DFT results

Measurements on the (110) surface of ZnSe (F-43m) find a surface energy of 0.6 J/m² ((110) face, fracture energy, fracture experiments). We ran PBEsol on the (110) ZnSe surface (12.0 Å film) and found that its specific surface energy is 0.4 J/m^2.